At the r²SCAN level, HoNi4Au (F-43m) shows a colour parameter L* of 84, a redness (a*) of -2, a b* coordinate in CIELAB colour space of 7 and a chroma (C*_ab) of 7.
At the r²SCAN+rVV10 level, Nb2NiSe4S2 (C2/m) shows a colour parameter L* of 67, a redness (a*) of -3, a b* coordinate in CIELAB colour space of 5 and a chroma (C*_ab) of 6.
At the r²SCAN level, Ca2Pt5Ga4 (Fmmm) shows a colour parameter L* of 81, a redness (a*) of -1, a b* coordinate in CIELAB colour space of 7 and a chroma (C*_ab) of 7.
At the r²SCAN level, Sr2RhAg (Amm2) shows a colour parameter L* of 77, a redness (a*) of -1, a b* coordinate in CIELAB colour space of 5 and a chroma (C*_ab) of 5.
At the r²SCAN level, HfZrMnRh (P4mm) shows a colour parameter L* of 76, a redness (a*) of 2, a b* coordinate in CIELAB colour space of -4 and a chroma (C*_ab) of 4.
According to r²SCAN, ScPdCuGa (F-43m) has a colour parameter L* of 75, a redness (a*) of 12, a b* coordinate in CIELAB colour space of 20 and a chroma (C*_ab) of 24.
According to r²SCAN, Ru2Rh (Cmcm) has a colour parameter L* of 88, a redness (a*) of -1, a b* coordinate in CIELAB colour space of -1 and a chroma (C*_ab) of 2.
At the r²SCAN level, W3B (Cmcm) shows a colour parameter L* of 79, a redness (a*) of 0.00, a b* coordinate in CIELAB colour space of 2 and a chroma (C*_ab) of 2.
At the r²SCAN level, La2Mg6Ga3 (P-62m) shows a colour parameter L* of 81, a redness (a*) of 0.00, a b* coordinate in CIELAB colour space of 3 and a chroma (C*_ab) of 3.
According to r²SCAN, SrIn (Pmma) has a colour parameter L* of 80, a redness (a*) of 0.00, a b* coordinate in CIELAB colour space of -6 and a chroma (C*_ab) of 6.
According to r²SCAN, Nb14WGe (Cmmm) has a colour parameter L* of 81, a redness (a*) of 0.00, a b* coordinate in CIELAB colour space of 4 and a chroma (C*_ab) of 4.
According to r²SCAN, Y2PtGa10 (I4/mmm) has a colour parameter L* of 83, a redness (a*) of -1, a b* coordinate in CIELAB colour space of 1 and a chroma (C*_ab) of 1.
At the r²SCAN level, Ta4Ir5Zn (P4/mmm) shows a colour parameter L* of 76, a redness (a*) of -1, a b* coordinate in CIELAB colour space of -4 and a chroma (C*_ab) of 4.
At the r²SCAN level, Ba2Ag6Ga3 (P-62m) shows a colour parameter L* of 85, a redness (a*) of -2, a b* coordinate in CIELAB colour space of 5 and a chroma (C*_ab) of 6.
According to r²SCAN, Nb4Ru4Ir5 (I4/m) has a colour parameter L* of 83, a redness (a*) of -1, a b* coordinate in CIELAB colour space of 0.00 and a chroma (C*_ab) of 1.
According to r²SCAN, Y3PtO (Cmcm) has a colour parameter L* of 75, a redness (a*) of -4, a b* coordinate in CIELAB colour space of 14 and a chroma (C*_ab) of 15.